Within GGA-PBEsol, AlZn2Zr (Amm2, orthorhombic) is found to have a density of states within about 0.2 eV of the Fermi energy of 0.536 states/eV per atom, an average Fermi velocity of 4.567 10⁵ m/s, a direction-averaged Drude plasma frequency of 4.648 eV and a ρ_0λ averaged over transport directions of 12.31 10⁻¹⁶ Ω m².
Bi4La3Y (Cmmm, orthorhombic) (+6.75% [100]/[001] shear strain) was studied in GGA-PBEsol, where its density of states within about 0.2 eV of the Fermi energy equals 0.154 states/eV per atom, its energy difference ΔE with respect to the unstrained lattice equals 29.67 meV atom⁻¹ and its τ equals 4.173 GPa.
ordered Hf0.5Ti0.5W3 (Cmmm, orthorhombic) was studied in r²SCAN, where its density of states within about 0.2 eV of the Fermi energy equals 0.906 states/eV per atom.
Within r²SCAN, BaNi3Zn2 (P6/mmm, hexagonal) is found to have a density of states within about 0.2 eV of the Fermi energy of 0.411 states/eV per atom, a direction-averaged Drude plasma frequency of 4.443 eV, an intraband plasma energy for polarisation parallel to the basal plane of 3.050 eV, a c-axis unscreened plasma energy of 6.373 eV, a ρ_0λ averaged over transport directions of 15.09 10⁻¹⁶ Ω m² and an in-plane ρλ product of 26.44 10⁻¹⁶ Ω m².
Al3AuLa (I4mm, tetragonal) was studied in BLYP, where its density of states within about 0.2 eV of the Fermi energy equals 0.295 states/eV per atom.
Within r²SCAN+SOC, CoHf4P (I422, tetragonal) is found to have a density of states within about 0.2 eV of the Fermi energy of 0.869 states/eV per atom.
L12 Pt3Ti (under an applied pressure of 12 GPa) was studied in r²SCAN, where its density of states within about 0.2 eV of the Fermi energy equals 0.346 states/eV per atom and its average Fermi velocity equals 2.950 10⁵ m/s.
Within optB86b-vdW, ScV2N2 (Immm) is found to have a density of states within about 0.2 eV of the Fermi energy of 0.528 states/eV per atom.
GePb5Sn2 (P3m1, trigonal) was studied in LDA, where its density of states within about 0.2 eV of the Fermi energy equals 0.245 states/eV per atom.
Within r²SCAN+SOC, Cu6InSn (P-6m2, hexagonal) is found to have a density of states within about 0.2 eV of the Fermi energy of 0.290 states/eV per atom.
NbW (Fd-3m, cubic) was studied in GGA-PBEsol, where its density of states within about 0.2 eV of the Fermi energy equals 0.656 states/eV per atom, its average Fermi velocity equals 7.205 10⁵ m/s, its direction-averaged Drude plasma frequency equals 8.156 eV and its ρ_0λ averaged over transport directions equals 6.678 10⁻¹⁶ Ω m².
BaSr (Pm-3m) was studied in HSE, where its density of states within about 0.2 eV of the Fermi energy equals 1.225 states/eV per atom and its average Fermi velocity equals 2.813 10⁵ m/s.
AlTi2 (I4/mmm, tetragonal) was studied in HISS+SOC, where its density of states within about 0.2 eV of the Fermi energy equals 0.341 states/eV per atom and its average Fermi velocity equals 5.719 10⁵ m/s.
ordered InP0.2As0.2Sb0.6 (R3m, rhombohedral) was studied in vdW-DF-cx, where its density of states within about 0.2 eV of the Fermi energy equals 0.050 states/eV per atom.
TiPt6Pd (P4/mmm) (at 10 GPa) was studied in r²SCAN, where its density of states within about 0.2 eV of the Fermi energy equals 0.825 states/eV per atom.
Within HISS, Cd4Se3Te (R-3m) is found to have a density of states within about 0.2 eV of the Fermi energy of 0.079 states/eV per atom.